Calculated properties

Within DFT-PBEsol, Si₂CSn (Pmm2, orthorhombic) (pressurized to 5 GPa) is found to have a volume of 16.5 Å³ per atom.